LaPt3B (Pm-3m, #221) by r2SCAN+rVV10 → density 14.43 g/cm³, energy above competing phases 255 meV/atom, cohesive energy 6.49 eV/atom, states at Fermi level 0.59 per eV per atom
YBiO4 (C2/c, #15) by r2SCAN+rVV10 → density 7.73 g/cm³, energy above competing phases 39 meV/atom, cohesive energy 5.29 eV/atom